Simulation summary

formula  symmetry  case  method  Bader atomic charge of calcium in the transition-state configuration [e]  local magnetic moment on Ca in the transition state [Bohr magnetons]  transition-state relaxation volume [Å^3]  shortest Ca-N interatomic distance at the saddle point [Å]
Nb4N3  I4/mmm  Ca migration by the vacancy mechanism, on Nb's site, paired with a vacancy of Nb  r²SCAN  1.30  0  3.2  2.25